| compound | symmetry | system | functional | remark | result |
|---|---|---|---|---|---|
| amorphous oxide with a metal composition of In:Ga:Zn = 3:2:1 | - | O atom (neighbours Ga at 1.83 Å (which has 4 O), In at 2.05 Å (5 O), In at 2.14 Å (6 O)), melt-quench model no. 1, without defects, 1 eV smearing, energy calibration from the experimental ZnO peak position | r2SCAN with half a core hole | such values missed their lab check; a learned potential made the glass | onset of the O K-edge absorption (where the cross-section reaches 0.25 Mb) 531.68 eV; centroid of the O K-edge absorption (over 528 to 548 eV) 538.72 eV; peak energy of the O K-edge absorption (1st of 2 peaks) 536.6 eV; peak energy of the O K-edge absorption (2nd of 2 peaks) 541.4 eV |
| a Ge vacancy near the interface of HfO2/SiO2 on Si0.75Ge0.25(001) strained to Si | - | 4.5 Å into the Si0.75Ge0.25 from interface 4, the lower (001) face of Si0.75Ge0.25 against SiO2, at a site bonded to 1 Ge + 3 Si | DFT-HSE06 | one site in one model | net spin moment (charge state 0) 0.00 μB; shortest distance across the vacancy, Si-Si (charge state 0) 2.77 Å |
| β-Si3N4 | P63/m | Mg on Si's site next to interstitial O, charge -1, spin 1/2, about Cs symmetry, nucleus: Si with 4 N at 1.71 to 1.79 Å, 2.5 Å from the atom with the most spin, mean of 2 alike | PBEsol on HSE06 geometries | - | net spin on the atom (in its Voronoi cell) 0.010 electrons |
| gallium arsenide (GaAs) | - | defect pair of Sn replacing Ga and a vacant As site (SnGa–VAs), spin magnetic moments of 0 and 1 μB in charge states +2 and +1, respectively | DFT-r2SCAN | one charge is never the lowest (negative U) | mass-weighted displacement ΔQ between the charge states (+2/+1) 5.31 amu^½ Å; largest displacement of an atom between the charge states (+2/+1) 0.56 Å |
| a single Sn adatom at an A step (with a square microfacet) of Ti(0001) | - | - | transition-state theory on PBEsol | the same calculation in r2SCAN+rVV10 missed its lab check on barriers; the prefactor is assumed, and may be tenfold off | rate per path of descending the step by exchange (25 °C) 3.6e+09 s⁻¹; rate per path of descending the step by exchange (100 °C) 1.2e+10 s⁻¹; rate per path of descending the step by exchange (250 °C) 5.1e+10 s⁻¹ |
| interstitial O near the HfSiO₄/Si(001) interface | - | 0.8 Å into the amorphous HfSiO4 from interface 2, the lower (001) face of Si against HfSiO4, bonded to 2 Hf at charge 0, bonded to 1 Hf + 1 Si at charge -2 | DFT-HSE06 | one site in one model; shallow levels aren't counted; includes a wider rearrangement of the stack; the defect moves or rebonds away from this site; its depth differs with its charge | stable charge with the Fermi level at the VBM of Si 0.00 e; stable charge with the Fermi level at the CBM of Si -2 e |
| alpha-alumina | - | defect pair of Hf replacing Al and a vacant Al site (HfAl–VAl), charge -1, spin 1/2, about C1 symmetry, nucleus: Al with 6 O at 1.84 to 1.99 Å, 1.99 Å from the atom with the most spin | DFT-HSE06 | - | quadrupole coupling eQVzz/h of ²⁷Al 4.92 MHz; field-gradient asymmetry η 0.59; net spin on the atom (in its Voronoi cell) -0.006 electrons; net s spin on the atom (in its PAW sphere) -0.001 electrons; net p spin on the atom (in its PAW sphere) -0.003 electrons; net d spin on the atom (in its PAW sphere) -0.002 electrons |
| magnesium aluminate spinel | No. 227 | Bi replacing Mg (BiMg) | DFT-HSE06 | - | emission width at 300 K (electron capture at charge +2) 0.76 eV |
| bare monoclinic-phase ZrO₂ (1̄11) substrate | - | surface Zr atom (bonded to 6 O, and to C and F of the adsorbate; 1.3 Å below the adsorbate-free surface's top heavy atom) beside intact adsorbed hexafluorobutadiene, adsorbed at an areal density of 0.75/nm² | r2SCAN on r2SCAN+rVV10 geometries | at best metastable, as a reacted form is lower | Bader charge of Zr (ground state) 2.60 e; Bader charge of Zr (with the core hole, counting its charge) 2.60 e |
| aluminum nitride (AlN) | - | defect pair of Sc replacing Al and a vacant Al site (ScAl–VAl), global-minimum configuration found for each charge state | DFT-r2SCAN | not checked against measurements | transition level above valence band (-1/-2) 1.94 eV; pressure coefficient of the transition level's height above the valence band (-1/-2) 9 meV/GPa; pressure coefficient of the transition level's depth below the conduction band (-1/-2) 34 meV/GPa |
| amorphous ternary oxide containing gallium and zinc in a mole ratio of 1 to 2 | - | O atom (neighbours Zn at 1.89 Å (which has 3 O), Zn at 1.95 Å (5 O), Zn at 1.98 Å (5 O); 3.06 Å from the defect) at interstitial H (charge -1; as H on metal; nearest metals Zn at 1.6 Å, Zn at 1.6 Å, Ga at 3.0 Å, Zn at 3.5 Å and Zn at 3.6 Å) | HSE06 ΔSCF on r2SCAN geometries | not checked against measurements; a learned potential made the glass; usually not the lowest form at this charge; includes a lasting rearrangement of the glass; without the cell's charged background, about 0.2 eV higher per unit of positive charge | core-level O 1s binding-energy shift (relative to its element's mean in the defect-free film) -1.06 eV |
| complexation equilibrium [VO(H₂O)₅]²⁺ + C₂H₆O₇P₂²⁻ ⇌ [VO(C₂H₆O₇P₂)(H₂O)₃] + 2 H₂O in water | - | ligand, in any protonation state: 1-hydroxyethane-1,1-diphosphonate | LC-ωPBE-D3(BJ)/SMD//B3LYP-D4 with no outer waters | the same calculation in ωB97M-V/SMD missed its lab check; the method's mean absolute error on like measurements is 10.4 log units | log10 of the binding constant at 25 °C 20.8 |
| [Cu(NO₃)(OH)(H₂O)₄] species in an aqueous medium | - | octahedral, doublet, ligand bound by 1 O; ligand, in any protonation state: nitrate | ωB97M-V/SMD//B3LYP-D4 with no outer waters | - | HOMO energy -10.040 eV; LUMO energy (may be a diffuse state) -0.315 eV; continuum solvation energy -142.9 kJ/mol; dipole moment 7.46 D |
| amorphous oxide with a metal composition of In:Ga:Zn = 5:1:6 | - | H on metal at interstitial H (charge -1) | HSE06 on r2SCAN geometries | such values missed their lab check, which had only other elements; a learned potential made the glass; some sites include a lasting rearrangement of the glass; most sites probably have a lower form | size of the quadrupole coupling C_Q of ²H (mean over 28 sites) 0.053 MHz; size of the quadrupole coupling C_Q of ²H (lowest of 28 sites) 0.014 MHz; size of the quadrupole coupling C_Q of ²H (highest of 28 sites) 0.076 MHz; scatter (1σ) of the size of the quadrupole coupling C_Q of ²H (over 28 sites) 0.014 MHz; size of the quadrupole coupling C_Q of ²H (mean over the 3 sites where it's bonded to 2 In) 0.066 MHz; size of the quadrupole coupling C_Q of ²H (mean over the 8 sites where it's bonded to 1 In and 1 Zn) 0.055 MHz |
| encounter complex of MoF₅ and CH₃CH(CH₃)OH in the gas-phase protolysis yielding Mo(CH₃CH(CH₃)O)F₄ and HF | - | spin-1/2 state | ωB97M-V//ωB97X-D3(BJ) | not checked against measurements | enthalpy at 298 K relative to the separated reactants -109.9 kJ/mol |
| Q³ α-cristobalite SiO₂(101) surface (4.9 SiOH nm⁻²) | - | band of the torsion of OH bonded to Hf (one mode per cell) at the reacting site after the step O-HfI3* + H2O → O-HfI2(OH)* + HI (earlier: HfI4 binds at O-H and loses I as HI), slab model with a cell area of 1.6 nm² | r2SCAN+rVV10 | such values missed their lab check in r2SCAN+rVV10; the product may have lower forms; less sure, as it couples to atoms that were held | harmonic wavenumber 369 cm-1 |
| a-In₂O₃ | - | In atom (bonded to 6 O at 2.06 to 2.34 Å) (the higher in coupling of 2 such), melt-quench model no. 6, without defects | LAK on r2SCAN geometries | such values missed their lab check, which had only other elements; a learned potential made the glass | quadrupole coupling C_Q of ¹¹⁵In 180 MHz |
| thermal ALD of Mo on Mo(110) from Mo((CH3)3CN)2Cl2, then Si2H6 | - | doses: 10 Pa for 2 s then 100 Pa for 10 s, with 5 s purges | a mean-field microkinetic model on rev-vdW-DF2 (worse than guessing on published processes) | this model missed its lab check; the model has no sink for the precursor's carbon, so any that stays limits growth; no growth of Mo, with solid C favoured; that may be false, as this functional puts deposition too far uphill | net Mo growth per cycle (100 °C) 0.00 atoms/nm² |
| NH₂ on Rh(111) with 1.9 preadsorbed MeCp ligands per nm² | - | periodic surface cell of 1.57 square nanometres | rev-vdW-DF2 | this method missed its lab check on clean surfaces; the clean surface's cell may differ in width | change in adsorption energy from the clean surface (positive if weaker) 0.18 eV |
| Sn 3-atom cluster supported on TiN(111) with a complete O layer occupying the next layer of N sites | - | without surface reaction | r2SCAN+rVV10 | this method missed its lab check; an idealized termination | energy of the heaped or upright form less the flat-lying form 1.07 eV |
| aqueous cleavage of the Si-O bond of Si((CH2)3NH2)(OH)2-OSiH3 (a cluster model of a low-k film or a silane's monolayer) by water (helped by H3PO4) | - | 3 additional explicit H₂O, etchant at 1 mol L⁻¹, associative reaction path | ωB97M-V/SMD//B3LYP-D4 | this method missed its lab check | electronic energy of the reactant complex relative to the separated reactants -99.2 kJ/mol; electronic energy of the first transition state relative to the separated reactants (Si-O forms and H transfer) -41.0 kJ/mol; electronic energy of the intermediate relative to the separated reactants (adduct) -41.1 kJ/mol; electronic energy of the second transition state relative to the separated reactants (Si-O breaks and H transfer) -34.5 kJ/mol; electronic energy of the product complex relative to the separated reactants -91.6 kJ/mol |
| H interstitial in 1:1:1 (In:Ga:Mg) amorphous In-Ga-Mg oxide | - | 154-atom cell, configuration 5, Fermi energy at the conduction band edge, ½H₂ reference | HSE06 (relaxed in HSE06) | a learned potential made the glass; not checked against measurements | formation energy at the most stable site (charge +1) -1.15 eV; formation energy at the most stable site (charge -1, counting only the hydride at -1) 0.43 eV; formation energy at the most stable site (charge -1, as a hydroxyl beside two trapped electrons) -0.30 eV |
| cubic titanium carbide (TiC) | No. 225 | vacancy-mediated Cd diffusion, replacing carbon, with a carbon-site vacancy as its partner | optB86b-vdW on r2SCAN geometries | the same calculation in r2SCAN missed its lab check | activation energy of diffusion at a fixed vacancy concentration 3.02 eV |
| free-standing ZrO₂ slab (parent phase: polar orthorhombic Pca21, orientation: (001), cation layers: 6) | - | polar c axis, 1×2 cell, 2 OH⁻ on the P+ face and 2 H⁺ on the P− face, 1 Mg_Zr + 1 V_O per 53 Å² cell, Mg in the outermost cation layer of the P+ face | one-shot HSE06 on r2SCAN+rVV10 orbitals and geometries | the same calculation in r2SCAN+rVV10 missed its lab check; the doped film is only metastable; includes a lasting rearrangement of the host; the doped film is only metastable with the dopants in the middle; includes a rearrangement of a face with the dopants in the middle | segregation energy from the film's middle (negative if favorable) -0.230 eV per Mg |